Calculated properties

r²SCAN ΔSCF on r²SCAN+rVV10 geometries predicts that a C atom (bonded to 3 H and N; one of 2 alike) of intact adsorbed 1,3-dimethylimidazol-2-ylidene on am-SiO₂ with a surface concentration of 4.1 Si-CH₃ moieties per nm² (θ = 0.69 nm⁻²) (remark: its lab check passed, but had no case like this; one small patch, and a learned potential made the glass) has a core-level C 1s binding energy (from the vacuum level of the adsorbate-free surface, calibrated to one measured line) of 291.30 eV. HSE06 ΔSCF on r²SCAN+rVV10 geometries predicts that a C atom (bonded to 2 H, C and Al, and to Zn of the surface) of intact adsorbed AlEt3 on clean surface of InGaZnO₄ in the amorphous phase (θ = 0.86 nm⁻²) (remark: its lab check passed, but had no case like this; one small patch, and a learned potential made the glass; at best metastable, as a reacted form is lower) has a core-level C 1s binding energy (from the vacuum level of the adsorbate-free surface, calibrated to one measured line) of 290.24 eV. HSE06 ΔSCF on r²SCAN+rVV10 geometries gives a C atom (in C6H16NSi; bonded to H, N and 2 C; one of 2 alike) of reacted SiH3(NiPr2) (split into C6H16NSi (on O) and H (on Hf)) on bare monoclinic-phase HfO₂ (-111) substrate (θ = 0.76 nm⁻²) (remark: its lab check passed, but had no case like this; other products may be lower) a core-level C 1s binding energy (from the vacuum level of the adsorbate-free surface, calibrated to one measured line) of 291.20 eV. r²SCAN ΔSCF on r²SCAN+rVV10 geometries gives a C atom (bonded to 3 H and Al; one of 2 alike) of intact adsorbed AlMe3 on Mo(110) with one threefold-site O atom per two top-layer Mo atoms (2×1 periodicity) (θ = 0.89 nm⁻²) (remark: its lab check passed, but had no case like this; at best metastable, as a reacted form is lower) a core-level C 1s binding energy (from the Fermi level, calibrated to one measured line) of 283.02 eV.